{"formula": "Sc₂Pd", "sg": "P-62m, No. 189", "xc": "r²SCAN", "interband ε2 (3 eV)": 9.7, "interband ε2 (5 eV)": 8.3}
{"formula": "Zr₂Ni₂In", "sg": "Cmmm, No. 65", "xc": "r²SCAN", "interband ε2 (0.5 eV)": 55, "interband ε2 (0.75 eV)": 40, "interband ε2 (1 eV)": 32, "interband ε2 (1.25 eV)": 23, "interband ε2 (1.5 eV)": 17, "interband ε2 (2 eV)": 19}
{"formula": "LaCoGa₂", "sg": "Cmcm, No. 63", "xc": "r²SCAN", "interband ε2 (3 eV)": 16, "interband ε2 (5 eV)": 8.7}
{"formula": "Mg₂PdSn₂", "sg": "C2/m, No. 12", "xc": "r²SCAN", "interband ε2 (0.5 eV)": 53, "interband ε2 (0.75 eV)": 39, "interband ε2 (1 eV)": 29, "interband ε2 (1.25 eV)": 21, "interband ε2 (1.5 eV)": 20, "interband ε2 (2 eV)": 23}
{"formula": "NbMo₅", "sg": "Cmmm, No. 65", "xc": "r²SCAN", "interband ε2 (3 eV)": 22, "interband ε2 (5 eV)": 20}
{"formula": "CsIr₂As₂", "sg": "I4/mmm, No. 139", "xc": "r²SCAN", "interband ε2 (0.5 eV)": 0.24, "interband ε2 (0.75 eV)": 0.97, "interband ε2 (1 eV)": 2.4, "interband ε2 (1.25 eV)": 5.6, "interband ε2 (1.5 eV)": 7.0, "interband ε2 (2 eV)": 7.1}
{"formula": "Mg₆AlBi", "sg": "Amm2, No. 38", "xc": "r²SCAN", "interband ε2 (3 eV)": 6.4, "interband ε2 (5 eV)": 1.4}
{"formula": "BaPtBiAs", "sg": "Cmcm, No. 63", "xc": "r2SCAN+rVV10", "interband ε2 (0.5 eV)": 67, "interband ε2 (0.75 eV)": 40, "interband ε2 (1 eV)": 20, "interband ε2 (1.25 eV)": 15, "interband ε2 (1.5 eV)": 11, "interband ε2 (2 eV)": 10}
{"formula": "Pd₂PtAg", "sg": "Cmmm, No. 65", "xc": "r²SCAN", "interband ε2 (0.5 eV)": 109, "interband ε2 (0.75 eV)": 51, "interband ε2 (1 eV)": 32, "interband ε2 (1.25 eV)": 22, "interband ε2 (1.5 eV)": 19, "interband ε2 (2 eV)": 14}
{"formula": "La₂MgGa₃Al₄", "sg": "P-4m2, No. 115", "xc": "r²SCAN", "interband ε2 (0.5 eV)": 75, "interband ε2 (0.75 eV)": 49, "interband ε2 (1 eV)": 35, "interband ε2 (1.25 eV)": 31, "interband ε2 (1.5 eV)": 29, "interband ε2 (2 eV)": 23}
{"formula": "Ba3Pt2Ag3", "sg": "Cmcm", "xc": "r²SCAN", "interband ε2 (3 eV)": 9.2, "interband ε2 (5 eV)": 3.2}
{"formula": "Hf3GeN", "sg": "Cmcm", "xc": "r²SCAN", "interband ε2 (0.5 eV)": 47, "interband ε2 (0.75 eV)": 32, "interband ε2 (1 eV)": 29, "interband ε2 (1.25 eV)": 26, "interband ε2 (1.5 eV)": 22, "interband ε2 (2 eV)": 17}